With HSE06 on r2SCAN geometries, we obtain for an O atom (bonded to 3 Ga at 1.86 to 1.93 Å) (the highest in coupling of 3 such) in Ga2O3 in the amorphous state (quenched sample no. 5, free of defects) (remark: such values missed their lab check; a learned potential made the glass) a quadrupole coupling C_Q of ¹⁷O of 6.82 MHz.

Calculations on the reaction Pt(CH3)3Cp(g) + 23 H2O2(g) → Pt(s) + 8 CO2(g) + 30 H2O(g) with ωB97M-V with measured sublimation enthalpies (remark: this method missed its lab check) yield a reaction enthalpy at 298 K of -77.11 eV.